With DFT (PBEsol), we obtain for Mg<sub>8</sub>Au<sub>3</sub>Sn<sub>2</sub> (Cmmm, #65) a Debye temperature from elastic constants of 249.5 K.
Calculations on K<sub>4</sub>LiCuAsSb (Cm, #8) with r2SCAN meta-GGA yield a Debye temperature from elastic constants of 193.8 K.
With HSE06 hybrid DFT, we obtain for VNi<sub>2</sub>Zn (Cmmm, #65) a Debye temperature from elastic constants of 480.2 K.
Calculations on Ca<sub>2</sub>Pt<sub>2</sub>Ge (Fdd2, #43) with DFT (PBEsol) yield a Debye temperature from elastic constants of 243.3 K.
With DFT (PBEsol), we obtain for Al<sub>3</sub>N<sub>2</sub>As (Cmc2<sub>1</sub>, #36) a Debye temperature from elastic constants of 615.4 K.
Calculations on BaCaCuN (Cmcm, #63) with PET-OMat-S (machine-learned potential) yield a Debye temperature from elastic constants of 262.3 K.
Calculations on Ba<sub>3</sub>In<sub>2</sub>P<sub>4</sub> (C2/m, #12) with SevenNet-0 (machine-learned potential) yield a Debye temperature from elastic constants of 182.6 K.
With SevenNet-0+D3(BJ) (machine-learned potential), we obtain for CsKLiAlH6 (F-43m) a Debye temperature from elastic constants of 331.4 K.
With PET-OMat-S (machine-learned potential), we obtain for IrRh<sub>2</sub>Pt<sub>12</sub> (I4/m, #87) a Debye temperature from elastic constants of 239.7 K.
Calculations on NaHf<sub>3</sub>O<sub>6</sub> (Cm, #8) with SevenNet-0 (machine-learned potential) yield a Debye temperature from elastic constants of 317.6 K.
Calculations on Li<sub>4</sub>BaAs<sub>2</sub> (R-3m, #166) with DFT (PBEsol) yield a Debye temperature from elastic constants of 342.3 K.
With HSE06 hybrid DFT, we obtain for Al<sub>4</sub>NPAs<sub>2</sub> (I-42m, #121) a Debye temperature from elastic constants of 512.8 K.
Calculations on TiCo<sub>2</sub>Ga<sub>3</sub> (Cmcm, #63) with MACE-MPA-0 (machine-learned potential) yield a Debye temperature from elastic constants of 248.5 K.
Calculations on LaCuIn<sub>3</sub> (Fmm2, #42) with HSE06 hybrid DFT yield a Debye temperature from elastic constants of 238.3 K.
Calculations on Hf<sub>2</sub>RhZn (P4/mmm, #123) with DFT (PBEsol) yield a Debye temperature from elastic constants of 252.6 K.
Calculations on KLiCdO<sub>2</sub> (C2/m, #12) with DFT (PBEsol) yield a Debye temperature from elastic constants of 295.1 K.